Calculated properties

| Compound | System | Method | Remark | Lowest segregation energy E_seg,min with respect to the most stable solute site in bulk Mo (negative if bound) [eV] |
|---|---|---|---|---|
| S-decorated Σ13(510)/[001] STGB in bcc-Mo | 1.32 solutes per nm² of boundary | PBEsol | the same calculation in r2SCAN missed its lab check | -2.71 |